First-principles data

clean (2 × 1) Si(001) surface, band of the antisymmetric Ge-H stretch of GeH3 bonded to Si (2 modes per cell) at the reacting site after the step GeH4(g) → GeH3* + H* (at the two atoms of one dimer (bare Si and bare Si)), 2.4 nm² cell
functional: rev-vdW-DF2
remark: not checked against measurements; the product may have lower forms
infrared intensity (per cell, field normal to the surface): 19 km/mol

a-SiO₂ surface at a coverage of 4.1 OH/nm², band of the antisymmetric C-H stretch of CH2 bonded to C and Si (mixed with the antisymmetric C-H stretch of CH2 bonded to two C; one mode per cell) at the reacting site after the step O-H* + Si(nPr)Cl3 → O-Si(nPr)Cl2* + HCl, 1.5 nm² cell
functional: r2SCAN+rVV10
remark: not checked against measurements; one small patch, and a learned potential made the glass; the product may have lower forms
infrared intensity (per cell, field normal to the surface): 6.9 km/mol

β-Si₃N₄(0001) (NH₂: 6.0 nm⁻², NH: 6.0 nm⁻²), band of the N-H stretch of hydrogen-bonded NH2 bonded to two Si (the higher in wavenumber of 2 such; one mode per cell) at the reacting site after the step N-H* + MoCl5 → N-MoCl4* + HCl, 1.5 nm² cell
functional: rev-vdW-DF2
remark: not checked against measurements; the product may have lower forms
infrared intensity (per cell, field normal to the surface): 99 km/mol

hydroxylated α-Al2O3(0001), with 15.3 bridging OH per nm², band of the O-C stretch of CH3 bonded to O (mixed with the bend of OH bonded to two Al and Hf; one mode per cell) at the reacting site after the step O-H* + Hf(MeCp)2Me(OMe) → O-Hf(MeCp)2(OMe)* + CH4, 1.4 nm² cell
functional: rev-vdW-DF2
remark: not checked against measurements; the product may have lower forms
infrared intensity (per cell, field normal to the surface): 29 km/mol

Ge(100)-(2×1), with one OH and one H on each dimer, and every OH on the same side of the row, band of the torsion of OH bonded to Ge (the lower in wavenumber of 2 such; one mode per cell) at the reacting site after the step O-H* + Hf(NEtMe)4 → O-Hf(NEtMe)3* + HNEtMe, 1.3 nm² cell
functional: r2SCAN+rVV10
remark: not checked against measurements; this method's intensities are noisy on Si and Ge, and weak ones by twofold or more; the product may have lower forms
infrared intensity (per cell, field normal to the surface): 2.0 km/mol

pristine Ru(0001), band of the symmetric Ru-F stretch of F bonded to three Ru (one mode per cell) at the reacting site before the step F* + BF2* → BF3 (earlier: BF3 dissociates at its bond to F), 1.0 nm² cell
functional: rev-vdW-DF2
remark: not checked against measurements
infrared intensity (per cell, field normal to the surface): 5.1 km/mol

bare AlN(10-10), band of the antisymmetric Si-C stretch of CH3 bonded to Si (mixed with the rock of CH3 bonded to Si; one mode per cell) at the reacting site after the step SiMe3(NMe2) → SiMe3* + NMe2*, 0.9 nm² cell
functional: rev-vdW-DF2
remark: not checked against measurements; the product may have lower forms
infrared intensity (per cell, field normal to the surface): 0.0 km/mol

hydroxylated m-HfO₂(1̄11) with 2.3 terminal and 2.3 bridging OH groups per nm², band of the symmetric C-O stretch of O bonded to C and Hf (mixed with the C-C stretch of C bonded to C and two O; skeletal bend at C bonded to C and two O; one mode per cell) at the reacting site after the step OH* + CF3COOH → O2CCF3* + H2O, 1.3 nm² cell
functional: DFT (PBEsol)
remark: not checked against measurements; the product may have lower forms
infrared intensity (per cell, field normal to the surface): 37 km/mol

pristine Mo(110), band of the in-plane vibration of H bonded to three Mo (mixed with the up-and-down vibration of H bonded to three Mo; 2 modes per cell) at the reacting site after the step EtSH → SEt* + H* (EtSH dissociates at a bond to H), 1.1 nm² cell
functional: DFT (PBEsol)
remark: not checked against measurements; the product may have lower forms
infrared intensity (per cell, field normal to the surface): 0.2 km/mol

amorphous Si₂N₂O surface carrying 1.7 × 10¹⁴ NH₂, 3.4 × 10¹⁴ OH and 3.4 × 10¹⁴ NH per cm², band of the N-H stretch of hydrogen-bonded NH bonded to two Si (mixed with the O-H stretch of hydrogen-bonded OH bonded to Si; the higher in wavenumber of 2 such; one mode per cell), 1.2 nm² cell
functional: DFT (PBEsol)
remark: not checked against measurements; one small patch, and a learned potential made the glass
infrared intensity (per cell, field normal to the surface): 0.3 km/mol

otherwise H-covered 3C-SiC(001)-2×1, band of the bend of CH bonded to C and Si (the higher in wavenumber of 2 such; one mode per cell) at the reacting site after the step C2H2(g) → C2H2* (at the two atoms of one dimer (bare Si and bare Si)), 1.5 nm² cell
functional: DFT (PBEsol)
remark: not checked against measurements; the product may have lower forms
infrared intensity (per cell, field normal to the surface): 0.0 km/mol

hydroxyl-terminated beta-Ga₂O₃(010) with 5.8 terminal and 5.8 bridged OH per nm², band of the bend of OH bonded to two Ga (mixed with the bend of OH bonded to Ga; the 5th highest in wavenumber of 6 such; 5 modes per cell), 1.4 nm² cell
functional: r2SCAN+rVV10
remark: not checked against measurements; noisy force constants
infrared intensity (per cell, field normal to the surface): 27 km/mol